Calculated properties

Q: What does r²SCAN give for neutral v_Pd (8-fold site) in tetragonal Pd₂Ti₃Hf (P4mm, no. 99) (24-atom host supercell, chemical potentials taken from the elemental phases)?
A: The formation energy is 2.5 eV.

Task: estimate the AM05 result for orthorhombic SnZnCa (0 0 1) (Pnma, no. 62) (film thickness 11.9 Å) (remark: doubtful: it includes the strain energy of another functional's geometry).
Answer: surface energy 1.1 J/m2

Q: What does MS-B86bl give for neutral v_Si in tetragonal Pd₂YbSi₂ (I4/mmm, no. 139) (supercell size: 25 atoms)?
A: The density of states within about 0.4 eV of the Fermi level is 0.495 states/eV per atom.

Q: What does AM05 give for Au_Pd in tetragonal Ag₂PdCa₃ (P4/mmm, no. 123) (substituted fraction x = 1/4) (remark: doubtful: it includes the strain energy of another functional's geometry)?
A: The substitution energy is 0.0 eV.